aqueous [Hf(C3H2O4)(H2O)6]²⁺, square antiprismatic, singlet, ligand bound by 2 carboxyl O; ligand, in any protonation state: malonate | B3LYP-D4/C-PCM with 12 explicit outer waters | Hf–O(ligand carboxyl) bond distance (mean) 2.136 angstrom | average Hf–O distance to the coordinated water molecules 2.248 angstrom | hydrogen-bond number NHB (donor: solute, acceptor: outer waters) 11 | number of hydrogen bonds donated to the solute by outer-shell water molecules 3
[Hf(C6H6O7)(H2O)5]²⁺ in aqueous solution, dodecahedral, singlet, ligand bound by 1 alcohol OH and 2 carboxyl O, protonated at carboxyl O and coordinated alcohol O; ligand, in any protonation state: citrate | B3LYP-D4/C-PCM with 12 explicit outer waters | Hf–O(ligand carboxyl) bond distance (mean) 2.151 angstrom | mean bond length from Hf to the ligand's alcohol OH 2.239 Å | average Hf–O distance to the coordinated water molecules 2.230 angstrom | hydrogen-bond number NHB (donor: solute, acceptor: outer waters) 10 | number of hydrogen bonds donated to the solute by outer-shell water molecules 3